At the DFT-r2SCAN level, Ru6Ti5Hf [Immm, No. 71] shows a ⟨ε2^inter⟩ (800–2500 nm) of 18.
At the DFT-r2SCAN level, Sc8As3PTe4 [R-3m, No. 166] shows a ⟨ε2^inter⟩ (800–2500 nm) of 4.7.
At the DFT-r2SCAN level, tetragonal spinel Rh2CuO4 shows a ⟨ε2^inter⟩ (800–2500 nm) of 6.2.
According to DFT-r2SCAN, AlRhY [Pnma, No. 62] has a ⟨ε2^inter⟩ (800–2500 nm) of 38.
According to DFT-r2SCAN, InZn2Au5Ag2 [P4/mbm, No. 127] has a ⟨ε2^inter⟩ (800–2500 nm) of 46.
According to DFT-r2SCAN, Al4NiZr [Cmcm, No. 63] has a ⟨ε2^inter⟩ (800–2500 nm) of 41.
According to DFT-r2SCAN, In4PdRh2 [I4/mmm, No. 139] has a ⟨ε2^inter⟩ (800–2500 nm) of 19.
At the DFT-r2SCAN level, Zr6Sb2N [C2/m] shows a ⟨ε2^inter⟩ (800–2500 nm) of 30.
At the DFT-r2SCAN level, V3AsN [Cmcm, No. 63] shows a ⟨ε2^inter⟩ (800–2500 nm) of 42.
At the DFT-r2SCAN level, In9Sc2Sr [P4/mmm, No. 123] shows a ⟨ε2^inter⟩ (800–2500 nm) of 53.
At the DFT-r2SCAN level, Sn2Ga2Mg3 [C2/m, No. 12] shows a ⟨ε2^inter⟩ (800–2500 nm) of 23.
At the r2SCAN+rVV10 level, ZrTe3 (zirconium tritelluride) [Cmcm, No. 63] shows a ⟨ε2^inter⟩ (800–2500 nm) of 13.
According to DFT-r2SCAN, CoTi3Hf3As2 [P-62m, No. 189] has a ⟨ε2^inter⟩ (800–2500 nm) of 37.
According to DFT-r2SCAN, Y6GeAs2Se3 [C2/m, No. 12] has a ⟨ε2^inter⟩ (800–2500 nm) of 1.2.
At the DFT-r2SCAN level, Ir5MgY2B2 [P4/mbm, No. 127] shows a ⟨ε2^inter⟩ (800–2500 nm) of 17.
According to DFT-r2SCAN, Mo3VP2 [Immm, No. 71] has a ⟨ε2^inter⟩ (800–2500 nm) of 40.
According to DFT-r2SCAN, Pd15Mg4Y [P4/mmm, No. 123] has a ⟨ε2^inter⟩ (800–2500 nm) of 31.
According to DFT-r2SCAN, Zn15Ag2Zr2 [R-3m, No. 166] has a ⟨ε2^inter⟩ (800–2500 nm) of 43.
According to DFT-r2SCAN, NbHfSi [I4/mmm, No. 139] has a ⟨ε2^inter⟩ (800–2500 nm) of 33.
According to DFT-r2SCAN, ScGe [Immm] has a ⟨ε2^inter⟩ (800–2500 nm) of 32.
At the DFT-r2SCAN level, Rh2ZrSr [P4/mmm, No. 123] shows a ⟨ε2^inter⟩ (800–2500 nm) of 37.
At the DFT-r2SCAN level, Sn2GaPt2RhY3 [Amm2, No. 38] shows a ⟨ε2^inter⟩ (800–2500 nm) of 16.
At the r2SCAN+U level, RhMnO4 [I4_1md, No. 109] shows a ⟨ε2^inter⟩ (800–2500 nm) of 11.
According to DFT-r2SCAN, InCu4Pd15 [P4/mmm, No. 123] has a ⟨ε2^inter⟩ (800–2500 nm) of 39.